formula  symmetry  case  method  result
monoclinic CoNi3Al4  No. 12  copper-for-cobalt substitution, 1 in 4  PBEsol  density of states N(E) averaged over approximately EF ± 0.4 eV 0.478 states/eV per atom; total spin moment ms of the cell 0.000 Bohr magnetons; maximum site-projected spin moment 0.000 Bohr magnetons
orthorhombic IrCuAl2  No. 67  -  r2SCAN  density of states N(E) averaged over approximately EF ± 0.4 eV 0.080 states/eV per atom
orthorhombic Ca5Cu2Cd  No. 69  sodium-for-calcium substitution (9-fold site), 1 in 20  r2SCAN  density of states N(E) averaged over approximately EF ± 0.4 eV 0.636 states/eV per atom
tetragonal Fe6GaAl  No. 123  -  r2SCAN-L  density of states N(E) averaged over approximately EF ± 0.4 eV 0.520 states/eV per atom; degree of spin polarisation around EF -40.05 %; maximum site-projected spin moment 2.440 Bohr magnetons